DFT results

[rev-vdW-DF2] amorphous SiO2 with 4.1 OH/nm², band of the umbrella of CH3 bonded to C (mixed with the wag of CH2 bonded to C and N; 2 modes per cell) at the reacting site after the step O-H* + SiMe3(NEt2) → O-SiMe2(NEt2)* + CH4, cell covering 1.5 square nanometres (remark: not checked against measurements; one small patch, and a learned potential made the glass; the product may have lower forms): infrared band strength per cell for out-of-plane polarisation = 4.8 km/mol